Simulation summary

1. Sb2Se2S (space group Pnma): r2SCAN+rVV10 elastic shear modulus 14 GPa, E 35 GPa
2. Ir₂NbTi (space group P4/mmm): r2SCAN elastic shear modulus 113 GPa, E 297 GPa
3. Pt₉Mn₂Ta (space group P4/mmm): r2SCAN elastic shear modulus 97 GPa, E 257 GPa
4. Ti4GeN2 (space group Cmcm): r2SCAN elastic shear modulus 115 GPa, E 289 GPa
5. Li2ZnGeO4 (space group Pc): r2SCAN elastic shear modulus 45 GPa, E 117 GPa
6. V₂Ti₂AlN₃ (space group P6₃/mmc), spin-unpolarized: r2SCAN elastic shear modulus 151 GPa, E 371 GPa
7. delta-TaN (space group Fm-3m): r2SCAN elastic shear modulus 120 GPa, E 324 GPa; vs expt.: TaN (hcp): Young's modulus 575.6 GPa
8. NiAs-type platinum monobismuthide (space group P6₃/mmc): r2SCAN elastic shear modulus 32 GPa, E 88 GPa
9. TlGe₃SbTe₅ (space group R3m): r2SCAN+rVV10 elastic shear modulus 25 GPa, E 61 GPa
10. yttrium indium oxide (YInO₃) (space group P6₃cm): r2SCAN+rVV10 elastic shear modulus 64 GPa, E 170 GPa
11. Ti₄ScN₅ (space group Immm): r2SCAN elastic shear modulus 194 GPa, E 472 GPa
12. AlCoFe₁₄ (space group Cmmm): r2SCAN elastic shear modulus 79 GPa, E 206 GPa